VAl [No. 65]; r2SCAN meta-GGA; real permittivity ε′ at 633 nm: 7.3; ε″(633 nm): 25
SrRh2 [P63/mmc]; r2SCAN meta-GGA; real permittivity ε′ at 633 nm: -6.2; ε″(633 nm): 19
Ba2HfVS6 [No. 225]; r2SCAN meta-GGA; real permittivity ε′ at 633 nm: 8.0; ε″(633 nm): 4.7
La3Ru2Ga3 [No. 12]; r2SCAN meta-GGA; real permittivity ε′ at 633 nm: -0.47; ε″(633 nm): 23
HfSb2 [Pnnm]; r2SCAN meta-GGA; real permittivity ε′ at 633 nm: 8.7; ε″(633 nm): 24
YVSn [No. 129]; r2SCAN meta-GGA; real permittivity ε′ at 633 nm: 2.9; ε″(633 nm): 13
Ba2Ni3CuSi2 [No. 156]; r2SCAN meta-GGA; real permittivity ε′ at 633 nm: -2.1; ε″(633 nm): 12
CeFe2Si2 [No. 139]; r2SCAN meta-GGA; real permittivity ε′ at 633 nm: 0.96; ε″(633 nm): 16
HoOsB2 [No. 62]; r2SCAN meta-GGA; real permittivity ε′ at 633 nm: 9.0; ε″(633 nm): 20
Ba2CmReO6 [No. 225]; r2SCAN meta-GGA; real permittivity ε′ at 633 nm: 5.0; ε″(633 nm): 1.5
Mg2Co12P7 [P-6]; r2SCAN meta-GGA; real permittivity ε′ at 633 nm: 1.5; ε″(633 nm): 24
InZrS2 [No. 160]; r2SCAN meta-GGA; real permittivity ε′ at 633 nm: 3.9; ε″(633 nm): 1.6
ScPdAs [No. 186]; r2SCAN meta-GGA; real permittivity ε′ at 633 nm: 15; ε″(633 nm): 16
CaGa3 [P63/mmc]; r2SCAN meta-GGA; real permittivity ε′ at 633 nm: -15; ε″(633 nm): 29
NbV8Mo3 [No. 156]; r2SCAN meta-GGA; real permittivity ε′ at 633 nm: 6.8; ε″(633 nm): 38
ScHf2InN [No. 123]; r2SCAN meta-GGA; real permittivity ε′ at 633 nm: 14; ε″(633 nm): 14
TaCrGaC [No. 186]; r2SCAN meta-GGA; real permittivity ε′ at 633 nm: 7.3; ε″(633 nm): 20
CrRuRhSi [F-43m]; r2SCAN meta-GGA; real permittivity ε′ at 633 nm: 13; ε″(633 nm): 29
La2YSnC [No. 123]; r2SCAN meta-GGA; real permittivity ε′ at 633 nm: 7.0; ε″(633 nm): 14
NbMoGaC [P-3m1]; r2SCAN meta-GGA; real permittivity ε′ at 633 nm: 3.8; ε″(633 nm): 16
Ca2Pd2Al [No. 71]; r2SCAN meta-GGA; real permittivity ε′ at 633 nm: -7.1; ε″(633 nm): 8.9
MgNiCuGa [F-43m]; r2SCAN meta-GGA; real permittivity ε′ at 633 nm: -1.3; ε″(633 nm): 7.1
CaLaPd5As2 [No. 123]; r2SCAN meta-GGA; real permittivity ε′ at 633 nm: -2.2; ε″(633 nm): 16
La5Ir2Ge5 [No. 12]; r2SCAN meta-GGA; real permittivity ε′ at 633 nm: 2.3; ε″(633 nm): 14
PdPtCu2 [Cmmm]; r2SCAN meta-GGA; real permittivity ε′ at 633 nm: -11; ε″(633 nm): 16
V2B3 [No. 63]; r2SCAN meta-GGA; real permittivity ε′ at 633 nm: 0.72; ε″(633 nm): 21
NbRhTe5 [No. 63]; r²SCAN+rVV10; real permittivity ε′ at 633 nm: 5.3; ε″(633 nm): 13
Mo2AlC MAX phase; r2SCAN meta-GGA; real permittivity ε′ at 633 nm: -1.4; ε″(633 nm): 15
HfZrBiP [No. 186]; r2SCAN meta-GGA; real permittivity ε′ at 633 nm: 5.1; ε″(633 nm): 17
TiFeNi6 [P4/mmm]; r2SCAN meta-GGA; real permittivity ε′ at 633 nm: -5.1; ε″(633 nm): 46
NpOSe [No. 129]; r2SCAN meta-GGA; real permittivity ε′ at 633 nm: 8.3; ε″(633 nm): 8.1
Sr2Pd4SnSb3 [No. 115]; r2SCAN meta-GGA; real permittivity ε′ at 633 nm: -7.3; ε″(633 nm): 8.5